Simulation summary

| Formula | System | Theory | Remark | Result |
|---|---|---|---|---|
| a shorted capacitor of polar (Pca21) Hf0.5Zr0.5O2 (001) between Mo(110) electrodes | 8 cation planes thick, ordered alloy, bcc Mo strained to fit the film, abrupt single-domain model, polarization counted from cubic fluorite, with W in place of the metal of the electrode's first plane at its top interface | PBEsol with a finer k-mesh on r²SCAN+rVV10 geometries | not checked against measurements | energy difference between the polarities (polarized up minus down) -0.20 J/m² |
| amorphous In-Ga-Zn oxide (In:Ga:Zn = 4:1:1) | O atom (bonded to 2 In, 1 Ga and 1 Zn; 2.66 Å from the defect) at interstitial H (charge +1; as a hydroxyl; nearest metals Zn at 2.4 Å, Zn at 2.5 Å, In at 2.6 Å, Ga at 2.6 Å and Ga at 2.8 Å) | LAK on r²SCAN geometries | such values missed their lab check; a learned potential made the glass | quadrupole coupling C_Q of ¹⁷O 2.34 MHz |
| bixbyite In2O3 | Mg atom occupying an In lattice site adjacent to a W atom occupying an In lattice site, charge +2, on the In site with 6 O at 2.18 Å and the In site with 6 O at 2.13 to 2.23 Å, atom: Mg with 6 O at 2.04 to 2.51 Å, part of the defect | PBEsol ΔSCF on r²SCAN geometries | such values missed their lab check, which had only other elements; the frozen core may make Mg's shifts 10 to 20% too large | core-level Mg 2p binding-energy shift (relative to Mg on In's site at charge -1) 1.25 eV |
| reaction CO* → C* + O* on Mo(110) precovered with 2.3 acac per nm² | 1.75 nm² cell, acac: acetylacetonate | rev-vdW-DF2 | not checked against measurements; the layer has a lower arrangement that the search missed | reaction energy (each species adsorbed separately) -1.83 eV |